First-principles data

DFT-HSE06 predicts that a complex of carbon substituting for oxygen and hydrogen in an interstitial position in bixbyite indium oxide (charge 0, spin 1/2, about C1 symmetry, nucleus: In with 5 O at 2.14 to 2.26 Å and 1 C at 2.20 Å, 2.2 Å from the atom with the most spin) (remark: this charge is never the stable one; the isotropic part lacks core polarization) has a ¹¹⁵In isotropic hyperfine constant of -49.2 MHz and an anisotropic ¹¹⁵In hyperfine interaction constant b (A∥ = a + 2b) of 13.9 MHz.